DFT results

crystal; space group; system; method; remark; result
Co6CuAg2Al6; Fmmm; -; r²SCAN; -; magnetic moment 0.54 μB per atom
thoreaulite (Ta₂SnO₆); -; -; HSE; -; "calculated widest gap near the Fermi level 3.067 eV; calculated gap between filled and empty levels 3.067 eV"
hexagonal Hf₆GaSb₂; P6̄2m; -; PET-MAD-S 1.6 (machine-learned potential); -; formation energy -0.54 eV per atom
Sc2CrC2; C2/m; (001) surface, 16.5 Å film; GGA-PBEsol; -; density of states within about 0.2 eV of the Fermi level 0.622 states/eV per atom
monoclinic VSn₂TaTe₈; P2/m; -; vdW-DF-cx; -; "density of states within about 0.4 eV of the Fermi level 0.573 states/eV per atom; spin polarisation near the Fermi level 24.51 %; largest spin moment on one atom 1.500 μB"
orthorhombic ZnSbI; Cmcm; neutral zinc self-interstitial, 30-atom supercell, referenced to the pure elements; PET-OMat-S+D3(BJ) (machine-learned potential); -; formation energy 1.43 eV
monoclinic MnBiS₂Br; C2/m; (100) surface plane, 18.7-Å-thick slab; r²SCAN; not the ground state; calculated band gap 0.47 eV
tetragonal TaWNi₁₂Ga₂; I4/mmm; -; GGA-PBEsol; -; "density of states within about 0.4 eV of the Fermi level 0.549 states/eV per atom; energy of mixing from WNi6Ga and TaNi6Ga in the P4/mmm structure -3.146 meV/atom"
Mg₆AuGa; -; thin (100)-oriented layer, film thickness ca. 7 Å, Miller indices {110} in the underlying tetragonal lattice, Al substitution at the outermost Mg positions; r²SCAN; -; calculated band gap 0.00 eV
monoclinic Ba₂AlSiP; P2₁/m; (010) surface plane, 13.0-Å-thick slab; HSE12; -; calculated smallest direct gap 0.964 eV
orthorhombic Hf₄Zr₂GaSb₂; Amm2; -; rSCAN; doubtful: it includes the strain energy of another functional's geometry; energy of mixing from Hf6GaSb2 and Zr6GaSb2 in the P-62m structure -31.54 meV/atom
2H-MoSe₂; -; gallium dopant on a molybdenum site, 1/8 substitution; r²SCAN+D3(BJ); -; "lattice constant a 3.352 Å; lattice constant c 12.87 Å; mean distance from the doped site to its 6 nearest neighbours 2.567 Å; change in volume per atom 2.021 %"